Within r²SCAN, bcc Mo Σ5 (310)[001] symmetrical tilt grain boundary with P impurity (substituting for Mo 2.1 Å from the boundary plane, one solute atom per 0.78 nm²) (remark: this method missed its lab check) is found to have a segregation energy from substitutional solution in bulk molybdenum (negative when the solute is bound) of -0.52 eV.